{"formula": "alpha-quartz GeO2", "sg": "P3221", "xc": "PBEsol", "highest phonon frequency at q = 0 for the cell used in the calculation [1/cm]": 902.8}
{"formula": "Hf3TiO8", "sg": "I-42m, tetragonal", "xc": "PBEsol", "highest phonon frequency at q = 0 for the cell used in the calculation [1/cm]": 737.5}
{"formula": "In3Ga3Sb2As4", "sg": "Cm", "xc": "r2SCAN", "highest phonon frequency at q = 0 for the cell used in the calculation [1/cm]": 237.0, "enthalpy of mixing ΔH_mix from the R3m end members InGaSb2 and InGaAs2 [meV atom⁻¹]": 17.05}
{"formula": "Al3BP4", "sg": "P-43m, cubic", "xc": "LDA", "highest phonon frequency at q = 0 for the cell used in the calculation [1/cm]": 591.0, "enthalpy of mixing ΔH_mix from the F-43m end members BP and AlP [meV atom⁻¹]": 160.0}
{"formula": "SnGeSe2", "sg": "P4/mmm, tetragonal", "xc": "rev-vdW-DF2", "highest phonon frequency at q = 0 for the cell used in the calculation [1/cm]": 118.4}
{"formula": "zinc-blende SiGe", "xc": "GFN1-xTB (tight binding)", "highest phonon frequency at q = 0 for the cell used in the calculation [1/cm]": 332.6, "alloy formation energy referenced to the Fd-3m phases of germanium and silicon [meV atom⁻¹]": -50.91}
{"formula": "HfSiO4", "sg": "I41md, tetragonal", "xc": "r2SCAN", "highest phonon frequency at q = 0 for the cell used in the calculation [1/cm]": 903.7}
{"formula": "Al3InP2As2", "sg": "Fmm2, orthorhombic", "xc": "GFN1-xTB (tight binding)", "highest phonon frequency at q = 0 for the cell used in the calculation [1/cm]": 405.4, "enthalpy of mixing ΔH_mix from the P-4m2 end members In2PAs and Al2PAs [meV atom⁻¹]": -172.4}
{"formula": "Cd4SeS3", "sg": "P-43m, cubic", "xc": "r2SCAN", "highest phonon frequency at q = 0 for the cell used in the calculation [1/cm]": 277.8, "enthalpy of mixing ΔH_mix from the F-43m end members CdS and CdSe [meV atom⁻¹]": 4.411}
{"formula": "NaLiMg2F6", "sg": "Amm2, orthorhombic", "xc": "PBEsol", "highest phonon frequency at q = 0 for the cell used in the calculation [1/cm]": 492.1}
{"formula": "YIn3N4", "sg": "Pm-3m, cubic", "xc": "rev-vdW-DF2", "remark": "doubtful: the pseudopotential, basis or grid may have caused an error", "highest phonon frequency at q = 0 for the cell used in the calculation [1/cm]": 515.0}
{"formula": "In2Ga2P3As", "sg": "Pmm2, orthorhombic", "xc": "r2SCAN", "highest phonon frequency at q = 0 for the cell used in the calculation [1/cm]": 348.5}
{"formula": "BeZnO2", "sg": "Cm, monoclinic", "xc": "PBE", "highest phonon frequency at q = 0 for the cell used in the calculation [1/cm]": 749.9, "enthalpy of mixing ΔH_mix from the P63mc end members BeO and ZnO [meV atom⁻¹]": 49.96}
{"formula": "SnSi5C2", "sg": "P-42m, tetragonal", "xc": "PET-OMat-S (machine-learned potential)", "highest phonon frequency at q = 0 for the cell used in the calculation [1/cm]": 819.1}
{"formula": "zinc-blende ScN", "sg": "F-43m, cubic", "xc": "MS2", "highest phonon frequency at q = 0 for the cell used in the calculation [1/cm]": 609.0}
{"formula": "AlGa3P4", "sg": "P-43m, cubic", "xc": "PBEsol+D3(BJ)", "highest phonon frequency at q = 0 for the cell used in the calculation [1/cm]": 442.7, "enthalpy of mixing ΔH_mix from the F-43m end members AlP and GaP [meV atom⁻¹]": 2.059}
{"formula": "thiospinel CuTi2S4", "sg": "Fd-3m", "xc": "PET-OMat-S (machine-learned potential)", "highest phonon frequency at q = 0 for the cell used in the calculation [1/cm]": 391.9}
{"formula": "K5AuAsP", "sg": "P63mc, hexagonal", "xc": "PET-OMAD-S (machine-learned potential)", "highest phonon frequency at q = 0 for the cell used in the calculation [1/cm]": 327.1, "enthalpy of mixing ΔH_mix from the P63/mmc end members K5AuAs2 and K5AuP2 [meV atom⁻¹]": -0.198}
{"formula": "InSn", "sg": "I-4m2, tetragonal", "xc": "PET-OMAD-S (machine-learned potential)", "highest phonon frequency at q = 0 for the cell used in the calculation [1/cm]": 135.1}
{"formula": "CsCl-type CsBr", "sg": "Pm-3m", "xc": "r2SCAN", "highest phonon frequency at q = 0 for the cell used in the calculation [1/cm]": 81.27}
{"formula": "cubic CdTe", "xc": "PET-OMAD-S (machine-learned potential)", "highest phonon frequency at q = 0 for the cell used in the calculation [1/cm]": 148.1}
{"formula": "SrFI", "sg": "P4/nmm", "xc": "PBE", "highest phonon frequency at q = 0 for the cell used in the calculation [1/cm]": 292.9}
{"formula": "Sn", "sg": "Cmcm, orthorhombic", "xc": "PBEsol", "highest phonon frequency at q = 0 for the cell used in the calculation [1/cm]": 189.0}
{"formula": "SiSn", "sg": "P-6m2, hexagonal", "xc": "GFN1-xTB (tight binding)", "highest phonon frequency at q = 0 for the cell used in the calculation [1/cm]": 476.5}